Computed values

LiZn2ReN4 [Pmn2_1, No. 31]; DFT (r2SCAN); ΔEf: -0.39 eV/atom
BaHoCo4O7 [Cmc2_1, No. 36]; r2SCAN+U; dNN(Co–O): 1.85 Å; dNN(Ho–O): 2.21 Å; dNN(Ba–O): 2.79 Å
BaRh2Sn [P6_3/mmc, No. 194]; DFT (r2SCAN); reflectance trough wavelength: 490 nm; R at the reflectance dip: 44 %
full-Heusler Co2CrSi; DFT (r2SCAN); N(EF): 0.51 per eV per atom